crystal, space group, case, method, remark, total energy with respect to the P6̄m2-ordered phase [meV per atom]
monoclinic CuRh, "Cm, no. 8", -, GGA-PBEsol, doubtful: it includes the strain energy of another functional's geometry, -40.56
hexagonal GeIr₃LaSi, "P6₃/mmc, no. 194", -, RPBE, doubtful: it includes the strain energy of another functional's geometry, 7.411
HfZrN2, Fdd2, -, rSCAN, doubtful: it includes the strain energy of another functional's geometry, 0.698
MoSSe, P3m1, -, GFN1-xTB (tight binding), doubtful: it relaxed to a cell whose proportions differ from the given one's by over 8%, 4.473
HfMo2N3, P-3m1, -, r²SCAN, doubtful: it includes the strain energy of another functional's geometry, -13.33
NiCu, Pmma, -, DFT-LDA, doubtful: it includes the strain energy of another functional's geometry, 29.41
trigonal GeHfO₄, "P3̄m1, no. 164", ordered P3m1 structure with 25% unlike-atom pairs, r²SCAN, -, 98.79
MoSeTe, P3m1, P3m1 order with 14% unlike pairs, PET-OMAD-S (machine-learned potential), doubtful: it includes the strain energy of another functional's geometry, -3.392
trigonal Mo₂N₃W, "P3̄m1, no. 164", -, SCAN, doubtful: it includes the strain energy of another functional's geometry, -2.537
trigonal CdSe₄Y₂, "P3m1, no. 156", ordered P3m1 structure with 50% unlike-atom pairs, GGA-PBEsol, -, 59.96
VMnAlC, P3m1, P3m1 order with 17% unlike pairs, GGA-PBEsol, doubtful: it includes the strain energy of another functional's geometry, -7.253
WSSe, P3m1, -, PBE+D3(BJ), -, -3.278